{"formula": "CPb3", "sg": "Pmmn", "xc": "PBEsol", "ΔEf [eV per atom]": 0.88}
{"formula": "C5FeO5", "sg": "C2/c", "xc": "r²SCAN", "remark": "doubtful: it includes the strain energy of another functional's geometry", "ΔEf [eV per atom]": -0.71}
{"formula": "CrPb2", "sg": "P6222", "xc": "LAK", "remark": "doubtful: it includes the strain energy of another functional's geometry", "ΔEf [eV per atom]": 0.43}
{"formula": "Cs4CrSiBr12", "sg": "R-3m", "xc": "TM", "remark": "doubtful: it includes the strain energy of another functional's geometry", "ΔEf [eV per atom]": -1.45}
{"formula": "MgCdSn2O4", "sg": "Cmmm", "xc": "PBEsol", "ΔEf [eV per atom]": -1.26}
{"formula": "Ba2PbO2S2", "sg": "P21/m", "xc": "r²SCAN", "ΔEf [eV per atom]": -1.82}
{"formula": "CaSbTe2F", "sg": "P4/nmm", "xc": "LDA", "remark": "doubtful: it includes the strain energy of another functional's geometry", "ΔEf [eV per atom]": -1.55}
{"formula": "Mn4FeAl5", "sg": "P4/mmm", "xc": "r²SCAN", "remark": "doubtful: it includes the strain energy of another functional's geometry", "ΔEf [eV per atom]": -0.26}
{"formula": "YHg2Al2", "sg": "I4/mmm", "xc": "PBEsol+SOC", "ΔEf [eV per atom]": -0.44}
{"formula": "MgPbZn4Te6", "sg": "P3m1", "xc": "HSE06", "ΔEf [eV per atom]": -0.59}
{"formula": "Ti3Mo3CN2", "sg": "P31m", "xc": "BEEF-vdW", "remark": "doubtful: it includes the strain energy of another functional's geometry", "ΔEf [eV per atom]": -0.70}
{"formula": "PbZrN2", "sg": "I-42d", "xc": "LDA", "remark": "doubtful: it includes the strain energy of another functional's geometry", "ΔEf [eV per atom]": -0.70}
{"formula": "In4Al2NSb5", "sg": "Pm", "xc": "MACE-MPA-0 (machine-learned potential)", "ΔEf [eV per atom]": 0.00}
{"formula": "Y3C", "sg": "R-3m", "xc": "PBEsol", "ΔEf [eV per atom]": -0.19}
{"formula": "Zr2NbSe3Te3", "sg": "P3m1", "xc": "HSE06", "remark": "doubtful: it includes the strain energy of another functional's geometry", "ΔEf [eV per atom]": -1.07}
{"formula": "NiCu6In", "sg": "P-6m2", "xc": "RPA@r²SCAN", "ΔEf [eV per atom]": 0.01}
{"formula": "Sr2CoZnO2S2", "sg": "P3m1", "xc": "PBEsol", "ΔEf [eV per atom]": -1.69}
{"formula": "V2WRe2", "sg": "R-3m", "xc": "LDA", "remark": "doubtful: it includes the strain energy of another functional's geometry", "ΔEf [eV per atom]": -0.21}
{"formula": "Dy3V13C2", "sg": "P6/mmm", "xc": "PBE", "ΔEf [eV per atom]": 0.07}
{"formula": "Bi2GaSbTe6", "sg": "Cm", "xc": "HSE06", "remark": "doubtful: it includes the strain energy of another functional's geometry", "ΔEf [eV per atom]": -0.21}
{"formula": "HfW2C2", "sg": "R-3m", "xc": "RPA@r²SCAN", "remark": "doubtful: it includes the strain energy of another functional's geometry", "ΔEf [eV per atom]": -0.42}
{"formula": "In6AsSb5", "sg": "Pmm2", "xc": "SCAN", "remark": "doubtful: it includes the strain energy of another functional's geometry", "ΔEf [eV per atom]": -0.19}
{"formula": "EuRuAs", "sg": "P4/nmm", "xc": "HSE06+D3(BJ)", "ΔEf [eV per atom]": -0.89}
{"formula": "Ba4SrCaN2Bi2", "sg": "Cmmm", "xc": "LAK", "remark": "doubtful: it includes the strain energy of another functional's geometry", "ΔEf [eV per atom]": -0.87}